Calculated properties

formula & symmetry & theory & remark & result \\
\hline
Sc$_{3}$TiAl$_{8}$ & R3m & r2SCAN meta-GGA & metallic, and in good metals electrons carry most of the heat & bulk over shear modulus 1.16; longitudinal sound speed 8.21 km/s; transverse sound speed 5.20 km/s; mean sound speed 5.72 km/s; Debye temperature 656 K; minimum lattice thermal conductivity 1.5 W/(m K) \\
CaPd$_{2}$In$_{2}$ & P4/nmm & r2SCAN meta-GGA & - & plasma frequency 5.19 eV; rms Fermi velocity 7.13 ×10⁵ m/s; resistivity times mean free path 13.6 ×10⁻¹⁶ Ω m²; lowest plasma frequency 4.00 eV; highest plasma frequency 5.69 eV; resistivity times mean free path along best axis 11.2 ×10⁻¹⁶ Ω m² \\